Calculated properties

Compound  Symmetry  System  Method  ΔEf [eV/atom]  experiment
Cd7Ga  P-6m2  -  r2SCAN  0.05  -
CuAlSeS  I212121  -  r²SCANh  -0.91  -
O32TiW7Zn16  P1  NSP calculation  r²SCAN+U  -1.76  -
LiVSi2O6  C2/c  -  r²SCAN+U  -2.90  -
BiO4Pt2  P-1  -  r2SCAN  -0.84  -
Cd5Gd  Cmmm  -  r2SCAN  -0.19  -
SrSm2FeSe5  I4/mcm  -  r2SCAN  -1.75  -
Sb3Se4  R-3m  -  r²SCAN+rVV10  -0.17  -
O15Sr5Ta4  P-3m1  -  HSE06  -3.12  -
Ni3Sr  R-3m  -  r2SCAN  0.05  -
stannite copper zinc germanium sulfide  I-42m  -  r2SCAN  -0.56  -
Nb5S2  I4/mmm  -  r²SCAN+rVV10  -0.68  -
Bi6TeO12  R-3  -  r2SCAN  -1.28  -
Ba2MgO6U  Fm-3m  -  r2SCAN  -3.31  formation enthalpy = -3245.9 kJ/mol, or -3.3641 eV/atom (perovskite type, 298.15 K, solution calorimetry)
nickel antimonate (NiSb2O6)  P42/mnm  -  r²SCAN+U+rVV10  -1.62  -
Ag8Al7InO16  P-3m1  -  HSE06  -1.87  -
LaS3Sb  P21/c  -  r²SCAN+rVV10  -1.39  -
B2CrGaO6  R-3  -  r2SCAN  -2.43  -
CoInSc2  Fm-3m  -  r2SCAN  -0.38  -
Ho2O2Se  P-3m1  -  optB86b-vdW  -3.29  -
H2NV8  C2/m  -  r2SCAN  -0.38  -
Mg3SeTe2  Cc  -  HSEsol  -1.14  -
Ba3Sc(CO3)F7  Cmcm  -  r²SCAN+rVV10  -3.71  -
Ag2CdSiSe2S2  Pc  -  r2SCAN  -0.52  -